First-principles data

* SiPI (No. 156), lattice parameters set to SiAsI values: rev-vdW-DF2 mean distance to the nearest neighbour 2.596 Å, mean distance from the P site to its 3 nearest neighbours 2.383 Å
* Sc3AlO6 (No. 148), lattice parameters set to AlIn3O6 values: DFT (r2SCAN) mean distance to the nearest neighbour 2.037 Å, mean distance from the Sc site to its 6 nearest neighbours 2.170 Å
* YIrC2 (No. 38), lattice parameters set to YCoC2 values: DFT (PBE) mean distance to the nearest neighbour 1.815 Å, mean distance from the Ir site to its 4 nearest neighbours 1.964 Å
* ordered TiSi0.875Ge0.125 (No. 10), uniaxial ε_[100] = +2.4%, ε_⊥ = 0: DFT (PBE) mean distance to the nearest neighbour 2.632 Å, shortest distance from Si to its first shell of neighbours 2.612 Å, longest distance from Si to its first shell of neighbours 2.960 Å
* matlockite-type BaHBr, lattice parameters set to BaFBr values: DFT (PBE) mean distance to the nearest neighbour 2.936 Å, mean distance from the H site to its 4 nearest neighbours 2.701 Å
* ordered W0.5Mo0.5S2, two-dimensional structure, -2% in-plane biaxial strain: DFT (PBE) mean distance to the nearest neighbour 2.402 Å, height between the outermost atoms 3.178 Å, shortest distance from Mo to its first shell of neighbours 2.401 Å, longest distance from Mo to its first shell of neighbours 2.406 Å
* Cu2In2S3Se (No. 5), lattice parameters set to Cu2Ga2S3Se values: DFT (PBEsol) mean distance to the nearest neighbour 2.260 Å, mean distance from the In site to its 4 nearest neighbours 2.438 Å
* WNb3S8 (No. 187), +2% (0001) biaxial strain, out-of-plane dimension fixed: PBE+D3(BJ) mean distance to the nearest neighbour 2.465 Å, shortest distance from S to its first shell of neighbours 2.446 Å, longest distance from S to its first shell of neighbours 2.476 Å
* Sn2Si3 (Imm2), +1.5% shear strain between [100] and [001]: DFT (PBE) mean distance to the nearest neighbour 2.530 Å, shortest distance from Sn to its first shell of neighbours 2.593 Å, longest distance from Sn to its first shell of neighbours 2.804 Å
* ordered Ta0.4Nb0.6C (No. 187), lattice parameters set to Ta2Nb3N5 values: DFT (PBEsol) mean distance to the nearest neighbour 2.216 Å, mean distance from the C site to its 6 nearest neighbours 2.217 Å
* SnHfS4 (No. 156), lattice parameters set to SnPtS4 values: PBE+D3(BJ) mean distance to the nearest neighbour 2.539 Å, mean distance from the Hf site to its 6 nearest neighbours 2.526 Å
* MnFePd3Ni3 (No. 115), -2.4% (100) biaxial strain, out-of-plane dimension fixed: DFT (PBEsol) mean distance to the nearest neighbour 2.496 Å, shortest distance from Mn to its first shell of neighbours 2.570 Å, longest distance from Mn to its first shell of neighbours 2.668 Å
* LaYGa2O6 (P4/mmm), on the lattice of LaYAl2O6: DFT (PBE) mean distance to the nearest neighbour 2.029 Å, mean distance from the Ga site to its 6 nearest neighbours 1.881 Å
* ordered Sn0.25Si0.75 (No. 156), lattice parameters set to GeSi3 values: DFT (r2SCAN) mean distance to the nearest neighbour 2.325 Å, mean distance from the Sn site to its 4 nearest neighbours 2.451 Å
* LiPN2 (No. 122), -1.5% (001) biaxial strain, out-of-plane dimension fixed: DFT (PBE) mean distance to the nearest neighbour 1.750 Å, shortest distance from P to its first shell of neighbours 1.646 Å, longest distance from P to its first shell of neighbours 1.646 Å
* HfMoSe2Te2, two-dimensional structure: DFT (PBE) mean distance to the nearest neighbour 2.656 Å, height between the outermost atoms 3.529 Å, lattice constant a 3.632 Å, lattice constant b 6.270 Å, mean distance from the Mo site to its 6 nearest neighbours 2.692 Å